cubic yttrium oxide, Si$_{\mathrm{Y}}$ center, charge 0, spin 1/2, on the Y site with 6 O at a mean 2.28 Å, about C1 symmetry, nucleus: Y with 6 O at 2.20 to 2.65 Å, with the most spin
functional: DD-PBE0 on HSE06 geometries
remark: this charge is never the stable one
net unpaired spin inside the atomic Voronoi polyhedron: 0.234 electrons

self-supporting (110) sphalerite-type GaN film (F-43m) containing 10 cation layers, indexed on a 4.5 × 4.5 × 4.5 Å cell, 2×2 cell, with 3 H2O taken up on each face per 57 Å² cell
functional: r2SCAN+rVV10
remark: the same calculation in HSE06 missed its lab check; sensitive to the arrangement of H; the k-mesh can miss a band edge
ionization energy (IE) from the bulk VBM to the mean vacuum level of the two faces: 5.90 eV

protolytic elimination of HCl from SiClI$_{3}$ + HI to form SiI$_{4}$ in the gas phase
functional: CCSD(T)//ωB97X-D3(BJ)
remark: the same calculation in ωB97M-V missed its lab check on activation energies; its basis overbinds saddles with such heavy atoms, so the barrier is probably too low
H(TS) − H(separated reactants) at 298 K on the singlet (S = 0) surface: 176.8 kJ/mol

H-saturated Si(100)-2×1 (two H per dimer, one on each Si), band of the bend of CH bonded to two C and Hf (mixed with the C-C stretch of CH bonded to two C and Hf; the 2nd highest in wavenumber of 6 such; 3 modes per cell) at the reacting site after the step Si-H* + Hf(MeCp)2Me(OMe) → Si-Hf(MeCp)2(OMe)* + CH4, 1.2 nm² cell
functional: rev-vdW-DF2
remark: not checked against measurements; the product may have lower forms
out-of-plane IR intensity per cell: 0.5 km/mol

heavily Sb-doped Si$_{3}$Ge (P-4m2) with 1.04% substitution on the Si sublattice (3.8×10²⁰ cm⁻³), ordered alloy, periodic array of neutral dopants, site beside 2 Si and 2 Ge, at the undoped r2SCAN lattice, site symmetry mm2
functional: DFT-r2SCAN
remark: the same calculation in HSE06 missed its lab check; another form is close in energy, and other methods may prefer it
change in optical m* on switching on spin-orbit coupling for the pristine host in the rigid-band approximation (RBA) at the same n-type carrier density: 0.0 %

amorphous indium gallium zinc oxide with an atomic ratio of In:Ga:Zn = 1:4:1, O atom (bonded to 2 Ga and 1 Zn; 2.96 Å from the defect) at interstitial H (charge -1; as a hydroxyl; nearest metals Zn at 2.7 Å, In at 2.7 Å, In at 3.1 Å, Zn at 3.2 Å and Ga at 3.3 Å)
functional: HSE06 on r2SCAN geometries
remark: such values missed their lab check; a learned potential made the glass; metals trap two of the electrons, and in HSE06 such forms are almost never as stable as charge +1
¹⁷O C_Q: 5.10 MHz

amorphous In-Ga-Zn oxide (In:Ga:Zn = 5:1:3), O atom (bonded to 2 In and 1 Ga; 2.55 Å from the defect) at an O vacancy (charge +2; the missing O was bonded to 1 In, 1 Ga and 1 Zn; nearest metals Ga at 1.8 Å, Zn at 2.1 Å, In at 2.4 Å, Zn at 3.3 Å and In at 3.4 Å)
functional: DFT-r2SCAN
remark: not checked against measurements; a learned potential made the glass; without the cell's charged background, about 0.2 eV higher per unit of positive charge; with the core hole its sign may differ
O 1s binding energy shift in the initial-state approximation, relative to the O mean in the pristine film: 0.26 eV
initial-state O 1s core-level shift (CLS) from the same atom's binding energy in the pristine structure: 0.23 eV

hydroxylated HfO$_{2}$ (monoclinic) ($\bar{1}$11), 2.3 terminal + 2.3 bridging OH/nm^2, reaction O-Hf(NEtMe)3* + O → O-HfO(NEtMe)2* + NEtMe (ligand's substitution by a radical; following O-H* + Hf(NEtMe)4 → O-Hf(NEtMe)3* + HNEtMe; the grafted Hf is bonded to two O of the surface), 1.31 nm² cell
functional: r2SCAN+rVV10
remark: not checked against measurements; an electron probably moves on adsorption; its electronic state is in doubt; the surface has already gained unpaired spins
E$_{ads}$ before reaction (negative = bound): -1.94 eV

amorphous HfO2 on monolayer WSe2, Hf atom (bonded to 6 O at 1.98 to 2.34 Å; 2.4 Å from the defect's centre; 2.5 Å into the amorphous HfO2 from the interface) at an O vacancy (charge +2; 1.5 Å into the amorphous HfO2 from the interface) in a stack
functional: r2SCAN ΔSCF on HSE06+D3(BJ) geometries
remark: atoms' shifts narrowly missed their lab check; one small model of the interface; includes a wider rearrangement of the stack; the frozen core made Hf's shifts 21% too large in test molecules
E$_{B}$(Hf 4f, with defect) − E$_{B}$(Hf 4f, same atom without defect): 0.55 eV

clean (111) surface of rhodium, reacted MoOCl4 (split into Cl2MoO (on Rh) and 2 × Cl (on Rh)), coverage 1.01 per nm²
functional: r2SCAN on r2SCAN+rVV10 geometries
remark: other products may be lower
electron work function (EWF) with adsorbate: 5.26 eV

reaction Ir(CH2CH)(C2H4)(acac)* → Ir(CH2CH)(acac)* + C2H4* on Ir(100), acac: acetylacetonate
functional: r2SCAN+rVV10//rev-vdW-DF2
remark: the same calculation in rev-vdW-DF2 missed its lab check; DFT didn't follow the whole path
E$_{TS}$ − E$_{IS}$, with the adsorbed reactant as initial state: 0.64 eV

Ga-Zn-O in the amorphous phase (Ga:Zn at. ratio 1:1), Zn atom (bonded to 4 O; to 3 O without the defect; 2.55 Å from the defect) at interstitial H (charge -1; as a hydroxyl; nearest metals Zn at 2.4 Å, Zn at 2.4 Å, Zn at 2.5 Å, Zn at 2.6 Å and Ga at 2.7 Å)
functional: DFT-r2SCAN
remark: not checked against measurements; a learned potential made the glass; metals trap two of the electrons; includes a lasting rearrangement of the glass; without the cell's charged background, about 0.2 eV higher per unit of positive charge; with the core hole its sign may differ
Zn 1s binding energy shift in the initial-state approximation, relative to the Zn mean in the pristine film: -0.04 eV
initial-state Zn 1s core-level shift (CLS) from the same atom's binding energy in the pristine structure: -0.73 eV

In-Zn-O in the amorphous phase (In:Zn at. ratio 2:1), O atom (bonded to 2 In and 2 Zn at 2.00 to 2.13 Å), defect-free, quenched sample 8
functional: LAK on r2SCAN geometries
remark: such values missed their lab check; a learned potential made the glass
¹⁷O C_Q: -2.36 MHz

Mn substituting for Ti at the (131) twin boundary in C54 TiSi2, 1.37 solute atoms per nm², with a the shortest axis and c the longest
functional: PBEsol + Landauer transport
remark: the same calculation in r2SCAN missed its lab check on pure metals' clean boundaries; what a magnetic solute adds depends strongly on the functional; the functionals differ on the solute's moment; may not be converged; its magnetic state is unsure
spin-up specific resistance: 3.88 fΩ m²
specific resistance for spin-down electrons: 3.88 fΩ m²

surface reaction AlI$_{3}$(ads) → AlI$_{2}$(ads) + I(ads) on Al/Ir-terminated IrAl(110) with 15.6 Ir adatoms per nm², 1.02 nm² cell
functional: optB88-vdW//rev-vdW-DF2
remark: the same calculation in rev-vdW-DF2 missed its lab check on clean surfaces' barriers; a bond is so stretched that an adsorbate may be little more than its pieces; an adsorbed state may be short-lived; it may split as it lands
E$_{TS}$ − E$_{IS}$, with the adsorbed reactant as initial state: 0.35 eV

intermediate in the aqueous cleavage of the Si-O bond of Si(OH)2-O in the ring Si(OH)2O(SiH2O) (a cluster model of strained SiO2) by HF with HCl, 3 further explicit waters, etchant at 1 mol/L, its parts already together, associative path; at this point: adduct
functional: B3LYP-D4/C-PCM
remark: a structure keeps a stray imaginary mode
Si-O bond distance (bond to the leaving group): 1.698 Å
new Si–F bond length: 1.669 Å
new bond–leaving group bond angle: 94 degrees

gas-phase dissociative ionization e⁻ + Ga(NMe2) → Ga + NMe2⁺ (rearranged) + 2 e⁻
functional: CCSD(T)//ωB97X-D3(BJ)
remark: not checked against measurements
0 K thermochemical threshold energy: 8.92 eV

Na-doped rocksalt Zn$_{0.67}$Mg$_{0.33}$O with 8.33% cation substitution and charge-compensating vacancies on 4.17% of the oxygen sites, stress-free, one quasi-random Zn28Mg16Na4O46 cell
functional: r2SCAN+rVV10
remark: the same calculation in HSE06 missed its lab check
calculated bandgap (counting any defect levels): 1.58 eV

amorphous In-Ga-Zn oxide (In:Ga:Zn = 1:2:1), O atom (bonded to 1 In and 2 Ga at 1.83 to 2.19 Å), defect-free, quenched sample 6
functional: r2SCAN with semicore states
remark: such values missed their lab check; a learned potential made the glass
¹⁷O C_Q: 5.81 MHz

pristine β-Si$_{3}$N$_{4}$(0001), C atom (in C12H9Co2O6; bonded to O and Co; C-O 1.23 Å, C-Co 1.66 Å) of reacted dicobalt hexacarbonyl tert-butylacetylene (split into C12H9Co2O6 (on N and Si) and H (on N)), coverage 0.67 per nm²
functional: PBEsol ΔSCF on r2SCAN+rVV10 geometries
remark: its lab check passed, but had no case like this; the surface is metastable, as it has a lower form; other products may be lower; less sure, as electrons probably drifted into a level that the hole pulls down
C 1s core ionization energy (relative to the vacuum level of the surface with no adsorbate, calibrated using one experimental peak): 291.98 eV

aqueous oxidation of the Ge-Ge bond of Ge(OGeH3)3-GeH3 (a cluster model of germanium under its native oxide) by HO2⁻, 3 further explicit waters, etchant at 1 mol/L, multistep oxidation
functional: ωB97M-V/C-PCM//B3LYP-D4
remark: this method missed its lab check
Gibbs energy change ΔG for forming the prereaction complex from the separated reactants at 25 °C: 24.0 kJ/mol
Gibbs energy of activation Δ‡G for TS1 measured from the isolated reactants (formation of the Ge-O bond, 25 °C): 19.7 kJ/mol
free energy ΔG of the reaction intermediate referenced to infinitely separated reactants (adduct, 25 °C): -6.4 kJ/mol
relative Gibbs energy of the post-reaction complex (25 °C, separated reactants as zero): -362.8 kJ/mol

α-cristobalite SiO2(101) with 4.9 single silanols per nm², band of the C-H stretch of CH bonded to two C and Ir (4 modes per cell) at the reacting site after the step O-H* + Ir(MeCp)(chd) → O-Ir(chd)* + MeCpH (chd = 1,3-cyclohexadiene), 1.6 nm² cell
functional: r2SCAN+rVV10
remark: the product may have lower forms
average length of the stretching bonds: 1.086 Å
Cartesian spring constant between the bonded atoms along the internuclear axis: 32.1 eV/Å²

In-Ga-O in the amorphous phase (In:Ga at. ratio 1:2), In atom (bonded to 5 O; 3.65 Å from the defect) at an O vacancy holding two H (charge 0; as two H on metals; the missing O was bonded to 1 In and 2 Ga; nearest metals Ga at 2.0 Å, Ga at 2.2 Å, In at 2.3 Å, Ga at 2.8 Å and Ga at 3.5 Å)
functional: DFT-r2SCAN
remark: not checked against measurements; a learned potential made the glass; with the core hole its sign may differ
In 1s binding energy shift in the initial-state approximation, relative to the In mean in the pristine film: -0.16 eV
initial-state In 1s core-level shift (CLS) from the same atom's binding energy in the pristine structure: 0.11 eV

amorphous-phase CaMgSi$_{2}$O$_{6}$, reaction Ca-O + H2 → Ca-H + H-O of one molecule with one Ca-O bond, at one 2.47 Å bond picked as typical, with the attacked Ca bonded to 5 O, and the leaving O to 1 Si, 2 Mg and 1 Ca at angles of 92°, 97° and 117° to the bond
functional: rev-vdW-DF2 on r2SCAN+rVV10 geometries
remark: barely checked against measurements; a learned potential made the glass; other bonds change too; probably about 0.2 eV too low, to judge by coupled cluster on molecules; the search is unsure in glasses with a metal
E$_{TS}$ − E(lowest state of the molecule beside the bond): 2.61 eV